L12 ScGa3 (space group Pm-3m)
functional: BEEF-vdW
ΔH_f: -0.5 eV/atom

AcNi2As2 (space group P4/nmm)
functional: r²SCAN
density: 9.12 g/cm3
energy relative to competing phases: 26 meV per atom
energy of cohesion: 4.57 eV/atom
D(E_F): 0.44 per eV per atom

Ni20Sn2GeB6 (space group Fm-3m)
functional: r²SCAN
net magnetic moment μ: 0.0 μB/atom

K6Nb5V5O28 (space group P31m)
functional: r²SCAN
cell volume per atom: 15 Å^3/atom

Rb2SnO3 (space group Cmcm), (311)-oriented surface
functional: r²SCAN
E_surf: 0.5 J m⁻²

Hf12C8Sb8Te (space group R-3m)
functional: r²SCAN
theoretical energy band gap: 0.0 eV

CdFe16Ge7O32 (space group Cm)
functional: r²SCAN+U
density: 5.55 g/cm3
energy relative to competing phases: 13 meV per atom

CaPb3Ru4O14 (space group R-3m)
functional: r²SCAN
remark: the magnetic order is undecided
net magnetic moment μ: 0.0 μB/atom

RbRhS2 (space group R-3m), (10-14)-oriented surface
functional: r²SCAN+rVV10
E_surf: 0.6 J m⁻²

La2ScTiGe2 (space group Immm), (001) surface
functional: PET-MAD, on structures that it relaxed and DFT didn't
remark: on (001), next to Ge and La
activation energy for dissociative chemisorption of N2(g) (ML potential energies and geometries): 1.01 eV
ΔE‡(N2* dissociation, MLIP//MLIP): 1.67 eV
energy of the N2 dissociation transition state, optimised and evaluated with a machine-learned interatomic potential: 1.01 eV
machine-learned force field (MLFF) energy of side-by-side N2 dissociation products at MLFF-optimized geometries: -0.04 eV

Cu27Pb2Sn24Sb4 (space group C2/m)
functional: r²SCAN
shear modulus G: 32 GPa
Young's modulus E: 84 GPa

SbBO3 (space group P21/c)
functional: r²SCAN
shear modulus G: 17 GPa
Young's modulus E: 41 GPa